First-principles data

With HSE06+rVV10 on r2SCAN+rVV10 geometries, we obtain for one Hf atom on defect-free freestanding single-layer 1H-WSe₂ (remark: the same calculation in r2SCAN+rVV10 missed its lab check; the highest hop lies on one face, not in the crossing) a relative energy of the permeation transition state (reference: isolated atom) of -1.28 eV.

Calculations on a Zn atom (bonded to 4 O at 1.92 to 2.07 Å) in underdense amorphous InGaZnO₄ of density 5.24 g/cm³ (defect-free, quenched sample 5) with HSE06 on r2SCAN geometries (remark: such values missed their lab check; a learned potential made the glass) yield a ⁶⁷Zn NMR quadrupolar coupling parameter C_Q of -16.2 MHz.